First-principles data

With rev-vdW-DF2, we obtain for substitutional Ti at a top-layer Si site of the Si-terminated tetragonal WSi2(112) surface a Ti height above the topmost atoms of the clean surface of 0.09 Å, a Ti displacement from the ideal lattice site of 0.11 Å, a distance from the titanium atom to its nearest tungsten neighbor of 2.58 Å, a distance from the titanium atom to its nearest silicon neighbor of 2.62 Å, an AIM atomic charge q_Ti of 1.08 e and a maximum displacement of the host atoms of 0.18 Å.

Calculations on one NH3 molecule in a-C:H network whose H atomic fraction is 36% (represented by C96H54) (at one cell's bottleneck, centred 1.77 Å from the nearest atom of the undisturbed glass, closest contact H to H 1.65 Å, at the transition state) with r2SCAN+rVV10 (remark: the glass is a bond-switching model; for the intact gas, which may also react with the glass) yield a guest harm. vib. freq. (7th highest, glass fixed) of 550 cm^-1, a guest harm. vib. freq. (8th highest, glass fixed) of 520 cm^-1, a guest harm. vib. freq. (9th highest, glass fixed) of 350 cm^-1, a guest harm. vib. freq. (10th highest, glass fixed) of 320 cm^-1 and a guest harm. vib. freq. (11th highest, glass fixed) of 190 cm^-1.

Calculations on polar orthorhombic (Pca21) Hf0.5Zr0.5O2 with Ga on 6.25% of the cation sites and compensating vacancies on 1.56% of the O sites ((001) film at +1% biaxial strain, one quasi-random Hf15Zr15Ga2O63 cell, uniform polarization reversal through the tetragonal structure) with LDA (remark: the same calculation in r2SCAN+rVV10 missed its lab check; the tetragonal structure is distorted; real films switch at far lower fields) yield an intrinsic coercive field for forward switching, from the steepest slope of the energy path of 7.3 MV/cm and an E_c (intrinsic, max. path slope, backward) of 4.9 MV/cm.

With r2SCAN ΔSCF on r2SCAN+rVV10 geometries, we obtain for an N atom (bonded to H, N and C) of intact adsorbed benzotriazole on clean Si(100)-p(2×2) with buckled dimers (coverage 0.85 per nm²) (remark: its lab check passed, but had no case like this; less sure, as electrons probably drifted into a level that the hole pulls down) a N 1s core-electron binding energy (CEBE) from the adsorbate-free substrate's vacuum level on a scale anchored to one measured line of 406.91 eV.

Calculations on the gas-phase ion-pair formation e⁻ + SbEt → Sb⁻ + C2H5⁺ + e⁻ with CCSD(T)//ωB97X-D3(BJ) (remark: not checked against measurements) yield a 0 K thermochemical threshold energy of 8.94 eV.

Calculations on the reaction Si-O + HCl → Si-Cl + H-O of one molecule with one Si-O bond in vitreous SiO2 (at one 1.63 Å bond picked for a low transition state, with the attacked Si bonded to 4 O, and the leaving O to 2 Si at an angle of 122° to the bond) with PBE0-D3(BJ) on r2SCAN+rVV10 geometries (remark: not checked against measurements; a learned potential made the glass) yield an encounter complex energy relative to the infinitely separated molecule and glass of -0.46 eV.

With HSE06, we obtain for a C interstitial (C_i) in wurtzite AlN (P63mc) (charge +1, spin 1/2, about Cs symmetry) a spin population summed over all Al atoms of 0.16 electrons, a spin population summed over all C atoms of 0.27 electrons and a spin population summed over all N atoms of 0.57 electrons.

With RPBE ΔSCF on r2SCAN+rVV10 geometries, we obtain for an F atom (bonded to Si of the surface) of reacted WF6 (split into F5W (on Si) and F (on Si)) on bare NiSi(010), in the setting Pnma, whose b is the shortest axis (coverage 0.89 per nm²) (remark: not checked against measurements; the thin slab distorts; the surface is metastable, as it has a lower form; other products may be lower) a F 1s binding energy shift relative to F bonded to W in gas-phase WF6 (work function of the adsorbate-free surface added) of -3.65 eV.